First-principles data

## SrCa₂MgAu₄(10-10) surface (R-3m), 7.2 Å thick film
rMS-RPBEl results
remark: doubtful: it includes the strain energy of another functional's geometry
E_surf: 0.62 J/m²

## CaCuP₂(100) surface (Cmcm), 10.2 Å thick film
HSE06 hybrid DFT results
remark: doubtful: it includes the strain energy of another functional's geometry
E_surf: 0.90 J/m²

## CaYPt₄Sn₂(11-20) surface (P-6m2), 6.8 Å thick film
r2SCAN+SOC results
remark: doubtful: it includes the strain energy of another functional's geometry
E_surf: 1.19 J/m²

## Hf₂N(001) surface (Pnnm), 9.6 Å thick film
HSE06 hybrid DFT results
remark: doubtful: it includes the strain energy of another functional's geometry
E_surf: 2.52 J/m²

## RhAgTe₄(100) surface (P2/m), 15.4 Å thick film
HSE06 hybrid DFT results
remark: doubtful: it includes the strain energy of another functional's geometry
E_surf: 0.28 J/m²

## V₂RhGa(100) surface (I4/mmm), 8.2 Å thick film
HSE06 hybrid DFT results
remark: doubtful: it includes the strain energy of another functional's geometry
E_surf: 2.45 J/m²

## NbIr₄Al₅(110) surface (P4/mmm), 8.4 Å thick film
rev-vdW-DF2 results
remark: doubtful: it includes the strain energy of another functional's geometry
E_surf: 2.18 J/m²

## Ag4SnSb (P4/mmm), (110) surface, 10.5 Å film
PET-OMat-S (machine-learned potential) results
E_surf: 0.30 J/m²

## Y₃Co₂Sn₃(010) surface (C2/m), 8.6 Å thick film
HSE06 hybrid DFT results
remark: doubtful: it includes the strain energy of another functional's geometry
E_surf: 1.57 J/m²

## HgInPSe(11-20) surface (R3m), 10.5 Å thick film
DFT (PBEsol) results
E_surf: 0.43 J/m²

## Co₃Ni(11-20) surface (R-3m), 3.7 Å thick film
HSE03 results
remark: doubtful: it includes the strain energy of another functional's geometry
E_surf: 1.96 J/m²

## IrRhCoCu (P3m1), (11-20) surface, 4.0 Å film
DFT (PBEsol) results
E_surf: 2.73 J/m²